* Ti2CN [I4_1/amd], vacancy-mediated migration of osmium, ordered alloy, substitutional on the Ti site, paired with a Ti vacancy: RPBE on r²SCAN geometries (remark: not checked against measurements) E_b(solute–vacancy), with E_b > 0 for attraction 0.42 eV
* Si(111), with one OH on each top Si atom, reaction O-H* + SiH3(NiPr2) → O-SiH3* + HNiPr2 (first ligand exchange), computational cell spanning 1.15 nm^2: transition-state theory on HSE06-D3(BJ)//r²SCAN+rVV10 with a CCSD(T) cluster correction (remark: r2SCAN+rVV10 missed its lab check on barriers) log10 of the rate constant (s⁻¹) for reaction from the adsorbed state at 100 °C 5.7, log10 of the rate constant (s⁻¹) for reaction from the adsorbed state at 200 °C 7.0, log10 of the rate constant (s⁻¹) for reaction from the adsorbed state at 300 °C 7.9, log10 of the rate constant (s⁻¹) for reaction from the adsorbed state at 400 °C 8.5
* α-GaN, iron dopant on a gallium site neighboring a boron dopant on a gallium site, total spin moment of 5 μB in the 0 charge state and 4 μB in the -1 charge state: hybrid DFT (HSE06) (remark: such values missed their lab check) relaxation energy in charge state 0, from the equilibrium geometry of charge state -1 0.56 eV, S_HR in charge state 0, from the geometry of charge state -1 8.5, effective vibrational energy ħΩ of the charge 0 state along the 0/-1 configuration coordinate 60 meV, relaxation energy in charge state -1, from the equilibrium geometry of charge state 0 0.55 eV, S_HR in charge state -1, from the geometry of charge state 0 8.6, effective vibrational energy ħΩ of the charge -1 state along the 0/-1 configuration coordinate 57 meV
* oxidation of the Ge–Sn bond in the GeSn cluster model GeF3-SnH3 by H2O2 in aqueous solution, microsolvated by 3 additional H2O, etchant at 1 M, multistep oxidative route, not the lowest identified: LC-ωPBE-D3(BJ)/SMD//B3LYP-D4 (remark: this method missed its lab check; rough, as a constrained structure stands in for a saddle) overall free-energy barrier ΔG‡ (25 °C, largest climb from the reactants or any earlier minimum) 116.8 kJ mol⁻¹
* argutite (GeO2), cobalt in an interstitial position: DFT (r2SCAN) closest cobalt–oxygen distance, charge state +3 1.80 Å, closest cobalt–oxygen distance, charge state +2 1.81 Å, closest cobalt–oxygen distance, charge state +1 1.86 Å
* cubic InP [F-43m], platinum in an interstitial position, uncharged: DFT (r2SCAN) nearest-neighbor Pt–P distance (2 P atoms) 2.38 Å, nearest-neighbor Pt–In distance 2.57 Å, interatomic distance r(Pt–P) to the 3rd closest P atom 2.71 Å, d(Pt–In) for the 2nd–3rd nearest In atoms 2.76 Å
* clean rutile-type SnO2(110), etch step SF4(g) → F (on 1 Sn) + SF3 (on 1 O) (SF4 breaking its S-F bond), lateral cell size: 1.29 nm²: r²SCAN+rVV10 (remark: sensitive to the slab's thickness) ZPE(product) − ZPE(separated reactants) 0.03 eV
* 8-formula-unit SrTiO3 perovskite supercell with 1 Na substituted for Sr and 1 Nb for Ti, Cm (No. 8), one SQS, σ_ij = 0: r²SCAN+rVV10 (remark: not checked against measurements) average Sr bond length 2.723 Å, minimum Sr bond distance d_min 2.564 Å, CN_eff(Sr) 11.2, maximum displacement of strontium atoms from their ideal sites 0.13 Å, average Na bond length 2.721 Å, minimum Na bond distance d_min 2.460 Å
* Al [Fm-3m], vacancy-mediated migration of sodium, substituting for Al, as a complex with a vacant Al site: DFT (r2SCAN) (remark: this method missed its lab check on differences between solutes) E_a for diffusion, equilibrium c_v 1.32 eV, activation energy of diffusion at a fixed vacancy concentration 0.59 eV
* unsupported 4-cation-layer (010) slab cleaved from ferroelectric o-Hf0.5Zr0.5O2 (Pca21), polar axis [001], Hf planes alternating with Zr planes, O → 2 F substitution at a coverage of 2 per 27 Å² on each surface: r²SCAN+rVV10 (remark: not checked against measurements; it may have no barrier to the lower form; only metastable) surface stress f along the 5.06 Å cell axis (f > 0 for tension) 0.39 N/m, surface stress perpendicular to the 5.06 Å cell edge (tensile positive) 1.51 N/m, absolute shear surface stress along the 5.06 Å lattice vector 0.18 N/m
* the gas-phase protolysis RuCl4 + H2O2 → Ru(OOH)Cl3 + HCl: ωB97X-D3(BJ) (remark: a ground state's spin is unsure) molar reaction entropy Δ_rS at T = 298 K and p = 1 bar -4.7 J/(mol K), zero-point energy correction to the reaction enthalpy -8.5 kJ mol⁻¹
* amorphous ZrO2 film on amorphous Al2O3, O atom (bonded to 1 Al at 1.75 Å and 1 Zr at 1.94 Å with an angle of 177°; 1.5 Å from the defect's centre; 0.4 Å into the amorphous Al2O3 from the interface) at an O vacancy (charge +2; 0.5 Å into the amorphous Al2O3 from the interface) in a stack: PBEsol ΔSCF on HSE06 geometries (remark: atoms' shifts narrowly missed their lab check; one small model of the interface; includes a wider rearrangement of the stack) core-hole screening contribution to the O 1s shift with respect to the same atom in the absence of the defect -0.06 eV
* the aqueous conversion of [Pt(CH2N5)2(H2O)2] (square planar, singlet, ligand bound by 2 ring N) to [Pt(CH2N5)(CH3N5)(OH)(H2O)] (square planar, singlet, ligand bound by 2 ring N, protonated at ring N), balanced by liquid water; ligand, in any protonation state: 5-aminotetrazolate: PBE0-D3(BJ)/SMD//B3LYP-D4 with no outer waters (remark: not checked against measurements) standard-state Gibbs free energy change (25 °C) -4.7 kJ mol⁻¹
* Ge(100)-(2×1):H (one H per dimer atom) with 0.8 O per nm² adsorbed, reaction 1/2 O2(g) → O(surface), in-plane supercell area: 1.28 nm2: HSE06//r²SCAN+rVV10 (remark: r2SCAN+rVV10 missed its lab check on metals) average ΔE of reaction over the coverage range from zero to the present coverage -2.43 eV
* amorphous In-Ga-Zn-O (In:Ga:Zn = 5:1:6), O atom (bonded to 2 In and 2 Zn; 3.77 Å from the defect) at interstitial H (charge -1; as a hydroxyl; nearest metals Zn at 2.3 Å, Zn at 2.4 Å, Zn at 2.5 Å, In at 2.9 Å and Zn at 2.9 Å): LAK on r²SCAN geometries (remark: such values missed their lab check; a learned potential made the glass; it may ionize in a larger cell; metals trap two of the electrons, and in HSE06 such forms are almost never as stable as charge +1; includes a lasting rearrangement of the glass) ¹⁷O quadrupole coupling C_Q (eQV_zz/h) 3.52 MHz
* aqueous Ge(SiH3)(OH)F-SiH3, before any attack on the bond shown by the dash: ωB97M-V/SMD//B3LYP-D4 WBI of the Ge–Si bond to the leaving group 0.94, net atomic charge of the germanium centre from intrinsic atomic orbitals 0.91 e, q_IAO(leaving Si) 0.44 e, HOMO energy -9.652 eV, orbital energy of the possibly diffuse LUMO 0.800 eV